DFT (PBE) gives CsF5LuTl in C2221 a magnetization M of 0.00 μB/atom.

DFT (PBE) predicts that GeRb3Te3 in C2/m has a magnetization M of 0.00 μB/atom.

DFT (PBE) gives MgScYZn in F-43m a magnetization M of 0.00 μB/atom.

r2SCAN+rVV10 gives LiPtRbTe2 in P21/m a magnetization M of 0.00 μB/atom.

r2SCAN meta-GGA predicts that Co4NiPd in P-6 has a magnetization M of 1.42 μB/atom.

HSEsol predicts that PbS2Sn in Pmc21 has a magnetization M of 0.00 μB/atom.

r2SCAN meta-GGA predicts that KMnCuAs2 in I-4m2 has a magnetization M of 0.60 μB/atom.

r2SCAN meta-GGA gives Cu2F6OPb2 in P1 a magnetization M of 0.09 μB/atom.

HSE06 hybrid DFT gives GdAlO3 perovskite in Pnma a magnetization M of 0.00 μB/atom.

r2SCAN meta-GGA gives BaCu2O3 in P41212 a magnetization M of 0.00 μB/atom.

r2SCAN meta-GGA gives Al2Mn2Si in P4/nmm (remark: the magnetic order is undecided) a magnetization M of 0.99 μB/atom.

r2SCAN meta-GGA predicts that H8LiTa3 in Pm-3m has a magnetization M of 0.00 μB/atom.

r2SCAN+rVV10 predicts that RbLiSb2O6 in P63/mcm has a magnetization M of 0.00 μB/atom.

DFT (PBE) gives B (elemental boron) in Cmce a magnetization M of 0.00 μB/atom.

r2SCAN meta-GGA predicts that LiNaO6Ta2 in P-31m has a magnetization M of 0.00 μB/atom.

r2SCAN meta-GGA gives F6K2MoNa in Fm-3m a magnetization M of 0.00 μB/atom.

r2SCAN+U predicts that Cr3MoO8 in C2/m has a magnetization M of 0.67 μB/atom.

r2SCAN meta-GGA gives As2BeCa in Imm2 a magnetization M of 0.00 μB/atom.

DFT (PBE) predicts that CoAsS (cobalt arsenide sulfide) in P21/c has a magnetization M of 0.00 μB/atom.

r2SCAN+U predicts that AsFeMn2O6 in P-1 has a magnetization M of 0.50 μB/atom.

r2SCAN+rVV10 gives AsCa2 in I4/mmm a magnetization M of 0.00 μB/atom.

r2SCAN+D4 predicts that NbSeTe in C2/m has a magnetization M of 0.00 μB/atom.

DFT (PBE) predicts that GeP3 (germanium triphosphide) in R-3m has a magnetization M of 0.00 μB/atom.

HSE06 hybrid DFT predicts that NaSbF6 (sodium antimony hexafluoride) in Fm-3m has a magnetization M of 0.00 μB/atom.